Calculated properties

Si(100)-(2×1), with one H on each dimer atom, then modified (H replaced by F: 0.8 per nm²), recoil ejection of SiF from the surface, kick along the outward normal to the group SiF as a whole, which has 3 Si-Si bonds to the surface and whose Si lies 1.51 Å below the highest atom, 1.18 nm² cell at 0 K by PBEsol on r2SCAN geometries (remark: the same calculation in r2SCAN missed its lab check on differences between elements' cohesive energies) => single-point removal energy of neutral SiF with no geometry optimization 6.41 eV
gas-phase dissociation Hf(NMe2)2(OMe) → Hf(NMe2)2 + OCH3 by ωB97M-V//ωB97X-D3(BJ) (remark: not checked against measurements) => BDE at 0 K 4.83 eV
indium gallium zinc oxide (InGaZnO4) (P2/m), Zn-on-Ga antisite defect (ZnGa), with its cations ordered, in its lowest form at each charge by DD-r2SCAN (remark: the supercell may bias an open shell's anisotropy; not checked against measurements) => biaxial strain coefficient of the formation energy ((001) plane, tensile strain positive) in charge state +1, Fermi energy at the valence-band maximum -22 meV/%, rate of change of formation energy with axial tensile strain, stress applied along [100] only, charge +1, electron chemical potential at the valence band maximum 3 meV/%
(2×1) oxygen-covered Mo(110) surface (½ ML in threefold sites), reaction Ru(dmbd)(CO)3 → C9H9O3Ru* + H* (by C-H scission, on the surface's metal atoms; Ru(dmbd)(CO)3 = tricarbonyl(2,3-dimethylbutadiene)ruthenium), 1.12 nm² cell, gas at 10 Pa by transition-state theory on r2SCAN+rVV10 (remark: this method missed its lab check on sticking probabilities; with estimated vibrations) => log10 of the rate constant of the reverse reaction in s⁻¹ at 250 °C 8.3, log10 of the probability of reaction per gas-surface collision at 250 °C -2.9
the aqueous cleavage of the B-N bond of B(NH2)(OH)-NHB(NH2)2 (a cluster model of boron nitride) by HF2⁻, 3 further explicit waters, etchant at 1 mol/L, associative path by ωB97M-V/SMD//B3LYP-D4 (remark: this method missed its lab check) => gas-phase electronic contribution to ΔG‡ at 25 °C 38.5 kJ mol⁻¹, solvation contribution to the Gibbs free energy of activation (implicit solvent, 25 °C) -63.3 kJ mol⁻¹, ZPE part of the Gibbs barrier (25 °C) 21.6 kJ mol⁻¹, thermal enthalpy term ΔH‡_therm of the Gibbs energy of activation at 25 °C -3.5 kJ mol⁻¹, −TΔS contribution to ΔG‡ at 25 °C 59.7 kJ mol⁻¹
bare W(110) versus amorphous Al2O3 with 7.2 OH per nm², initial uptake of tetrakis(dimethylamido)hafnium after the inhibitor acetic acid (100 Pa; a layer with a one-molecule gap in each cell wherever it stays), precursor at 10 Pa by transition-state theory on optB88-vdW//r2SCAN+rVV10 (no better than guessing on published processes) (remark: r2SCAN+rVV10 missed its lab check on sticking probabilities; first steps on ideal surfaces, not a film's selectivity; one patch of a glass that a learned potential made; the limits are for a further step that takes 1 s or no time; the slab has a lower form; this approach missed its lab check on selectivity; uptake on Al2O3 may be too low; uptake on W(110) is rough) => lower estimate of log10 of the relative uptake rate, W(110) vs. Al2O3, at T = 350 °C -7.9, upper estimate of log10 of the uptake rate on W(110) relative to Al2O3 at 350 °C -6.9
TiCl4 on H-terminated 4H-SiC(0001), all top-layer Si dangling bonds capped by H, coverage 1.02 per nm², intact by ωB97M-V//r2SCAN+rVV10 (remark: not checked against measurements) => adsorption energy, negative when adsorption is favourable -0.39 eV
free pair of neutral arsenic and technetium atoms, lowest electronic state found, relative to the separate atoms by scalar-relativistic LDA (remark: not checked against measurements) => interaction potential at an internuclear distance of 1.3 Å 37.48 eV, interaction potential at an internuclear distance of 1.4 Å 21.86 eV, interaction potential at an internuclear distance of 1.5 Å 11.56 eV, interaction potential at an internuclear distance of 1.6 Å 4.935 eV, interaction potential at an internuclear distance of 1.8 Å -1.848 eV, interaction potential at an internuclear distance of 2 Å -4.132 eV
amorphous In-Ga-Zn oxide (In:Ga:Zn = 1:1:4), O vacancy holding two H (charge +1; as two H on metals; the missing O was bonded to 1 In and 3 Zn; nearest metals Zn at 1.8 Å, Zn at 1.9 Å, Zn at 2.1 Å, In at 2.6 Å and Ga at 3.2 Å) by r2SCAN (remark: not checked against measurements; a learned potential made the glass; this form is never the stable one in HSE06) => standard deviation of the complete electron paramagnetic resonance line shape from hyperfine coupling to indium, gallium and hydrogen nuclei 11.5 mT, standard deviation σ of the entire In, Ga and H hyperfine pattern in ESR after removing the nucleus with the largest contribution 5.9 mT, spin-density participation ratio normalised to a cell of about 160 atoms 0.061
hydroxylated monoclinic HfO2 (-111) facet with 2.3 terminal OH and 2.3 μ-OH groups per nm², Ta atom (in Cl4Ta; bonded to 4 Cl, and to 2 O of the surface) of the adsorbed product of the step O-H* + TaCl5 → O-TaCl4* + HCl, coverage 0.76 per nm² by r2SCAN ΔSCF on r2SCAN+rVV10 geometries (remark: its lab check passed, but had no case like this; its calibration, in a metal, may not carry over; the product may have lower forms; less sure for a transition metal in a compound) => Ta 4f7/2 core-level binding energy (CLBE, from the surface's pre-adsorption vacuum level, aligned to one measured peak) 31.55 eV
In in place of one Co atom 3.0 Å below the Co/Si-terminated CoSi(100) surface by rev-vdW-DF2 (remark: this method missed its lab check on pure metals; the clean slab may be magnetic; metastable, as a structure with a displaced host atom lies over 1 eV lower) => substitution energy ΔE_sub (In source: InH3 gas minus 3/2 H2, Co sink: bulk ferromagnetic Co) 1.53 eV
single Mo adatom on the W_0.75Mg_0.25 top layer of W(110) by transition-state theory on RPBE with r2SCAN+rVV10's prefactor (remark: not checked against measurements; the added element's arrangement is assumed; the prefactor is assumed, and may be tenfold off) => kex per path, adatom ↔ surface atom (T = 25 °C) 3.2e-24 s⁻¹, kex per path, adatom ↔ surface atom (T = 100 °C) 7.6e-17 s⁻¹, kex per path, adatom ↔ surface atom (T = 250 °C) 1.9e-08 s⁻¹, kex per path, adatom ↔ surface atom (T = 400 °C) 0.00089 s⁻¹